Compound	Symmetry	System	Method	Remark	Result
Mg4Hf4CuAg3Zn4	P-43m	-	optB86b-vdW	doubtful	density of states within about 0.4 eV of the Fermi level 0.381 states/eV per atom
Ca2Ir4P3Zn	P-4m2, no. 115	neutral iridium vacancy (site 2 of 3), 30-atom simulation cell	hybrid DFT (HSE06)	-	density of states within about 0.4 eV of the Fermi level 0.332 states/eV per atom
CrMgO3	R-3, no. 148	-	hybrid DFT (HSE06)	doubtful: the run may have ended in a false, metastable or unconverged electronic or spin state	density of states within about 0.4 eV of the Fermi level 0.151 states/eV per atom; largest spin moment on one atom 1.963 μB
Al6Ru	Cmcm, no. 63	indium at the aluminum position (site 3 of 3), on 1 of 24 sublattice sites	r2SCAN+rVV10	-	density of states within about 0.4 eV of the Fermi level 0.258 states/eV per atom